Computed values

hafnium copper germanide Hf2CuGe4 in No. 63, dilute Sn impurity
functional: DFT (r2SCAN)
Ge-site substitutional solution enthalpy of Sn: 0.51 eV
solution energy of Sn on the Ge site at saturation: 0.51 eV
Sn_Ge defect relaxation volume ΔV_rel: 7.2 Å^3

hafnium germanide Hf3Ge2 in No. 127, dilute Sn impurity
functional: DFT (r2SCAN)
Ge-site substitutional solution enthalpy of Sn: 0.16 eV
solution energy of Sn on the Ge site at saturation: 0.67 eV
Sn_Ge defect relaxation volume ΔV_rel: 8.4 Å^3
Sn_Ge–vacancy binding energy: 0.16 eV